Simulation summary

formula & system & method & remark & minimum eigenvalue of the total (electronic + ionic) dielectric tensor & middle eigenvalue of the static dielectric tensor & maximum static dielectric eigenvalue ε_max \\
\hline
perovskite SrTiO3 with 2 N substituting for O and 1 O vacancy per 4 formula units & most stable configuration found, fully relaxed, P1 symmetry, pseudocubic a ≤ b ≤ c, clamped single-domain values at 0 K & r2SCAN+rVV10 with PBEsol's Born charges and ε∞ & this method missed its lab check; the cell is polar, so this may be a frozen ferroelectric's response; omits the quantum motion that keeps real SrTiO3 non-polar & 56.7 & 63.5 & 81.9 \\